{"compound": "zinc-blende InP", "space_group": "F-43m, #216", "system": "Si_In-P_In, charge +1, atom: In with 4 P at 2.54 to 2.64 Å, 4.1 Å from the defect", "method": "r²SCAN", "Bader charge of In (ground state) [e]": 0.83, "change in the Bader charge of In (from the perfect crystal) [e]": 0.01}
{"compound": "N1 Ti1", "space_group": "Fm-3m, #225", "system": "In_N", "method": "r²SCAN", "Bader charge of In [e]": -0.62, "magnetic moment of In [μB]": 0, "relaxation volume [Å³]": 19.0, "shortest In-Ti distance [Å]": 2.39, "shortest In-N distance [Å]": 3.02}